Formula; Symmetry; Method; Result
CaGa2As2; P6_3/mmc, No. 194; r²SCAN; calculated smallest direct band-gap energy E_g,dir 0.44 eV
Tl3V2F7; I4/mmm, No. 139; r2SCAN+U; "convex hull distance ΔE_hull 18 meV per atom; D_calc 7.26 g/cm3; SOC-corrected formation energy -2.436 eV/atom"
Ca[B(OH)4]2·2H2O; P2/c; HSE06; calculated band gap 7.52 eV
Zr6PdTe2; P-62m, No. 189; r²SCAN; "4d orbital population per Zr atom (occupied states) 3.2; centroid of the occupied Zr 4d PDOS (E_F = 0) -1.87 eV; 4d orbital population per Pd atom (occupied states) 9.0; centroid of the occupied Pd 4d PDOS (E_F = 0) -4.25 eV; 5s orbital population per Te atom (occupied states) 1.6; centroid of the occupied Te 5s PDOS (E_F = 0) -13.19 eV"
SrCo4O8; C2/m, No. 12; r2SCAN+U; "elastic shear modulus 53.5 GPa; Young's modulus (Y) 137 GPa; Poisson ratio (ν) 0.28; D_calc 4.68 g/cm3; bulk modulus 93.5 GPa; A^U 3.0"
Sr2InSn5; Immm, No. 71; r²SCAN; "5s orbital population per In atom (occupied states) 1.3; centroid of the occupied In 5s PDOS (E_F = 0) -5.27 eV; 5p orbital population per In atom (occupied states) 2.1; centroid of the occupied In 5p PDOS (E_F = 0) -3.03 eV; 5s orbital population per Sn atom (occupied states) 1.6; centroid of the occupied Sn 5s PDOS (E_F = 0) -7.03 eV"
NOClF4; I4cm, No. 108; r2SCAN+rVV10; "average Bader charge of N 1.02 e; average Bader charge of Cl 1.26 e; average Bader charge of O -0.31 e; average Bader charge of F -0.49 e"
CuPH2Se4; P1, No. 1; r²SCAN; "minimum H–Se interatomic distance 1.48 Å; minimum P–Se interatomic distance 2.16 Å; minimum Cu–Se interatomic distance 2.39 Å"
C6H4ClCu2N5; Cc, No. 9; r2SCAN+rVV10; effective mass of electrons 3.20 m_0
Ag3NpF8; I4/mmm, No. 139; r2SCAN+U; volume 14.4 A^3/atom
FePd3; I4/mmm, No. 139; r²SCAN; "bulk-to-shear modulus ratio 2.74; P-wave velocity V_P 5.05 km/s; shear wave velocity 2.50 km/s; average sound velocity 2.81 km/s; Debye temperature T_D 344 K; lower limit of lattice thermal conductivity 0.95 W/mK"
Hf2TiNi2Pd2P4; Pm, No. 6; r²SCAN; "plasma frequency 0.90 eV; RMS Fermi velocity 1.95 ×10⁵ m/s; ρλ 129 ×10⁻¹⁶ Ω m²; minimum plasma frequency 0.69 eV; maximum plasma energy ħω_p 1.02 eV; ρλ along the most favorable axis 92.2 ×10⁻¹⁶ Ω m²"
LiSiB; F-43m, No. 216; r2SCAN with spin–orbit coupling; "SOC-induced split-off energy of the valence band 0.013 eV; spin-orbit-induced spin splitting in the valence band 0.00 meV; conduction-band spin splitting 0.00 meV"
Sc4PTeSe2; P2/m; r²SCAN; "real part of the relative permittivity at 633 nm 1.1; imaginary dielectric function ε_2(633 nm) 6.1"
ZrTi2ZnN; P4/mmm, No. 123; r²SCAN; "4d orbital population per Zr atom (occupied states) 3.2; centroid of the occupied Zr 4d PDOS (E_F = 0) -2.19 eV; 3d orbital population per Ti atom (occupied states) 2.8; centroid of the occupied Ti 3d PDOS (E_F = 0) -1.88 eV; 3d orbital population per Zn atom (occupied states) 9.9; centroid of the occupied Zn 3d PDOS (E_F = 0) -7.12 eV"
Y4Sb2AsSe; P2/m, No. 10; r2SCAN+rVV10; calculated SOC-corrected band gap 0.00 eV